Computed values

Q: What does r²SCAN give for a neutral Li vacancy in Li2CaGe (Fm-3m) (64-atom cell)?
A: The average outward breathing displacement of the defect's nearest neighbours is -0.171 Å and the maximum host-atom displacement Δr_max is 0.453 Å.

Q: What does r²SCAN give for AgBCd2Se4 (I-4)?
A: The volume is 23.9 Å³ per atom.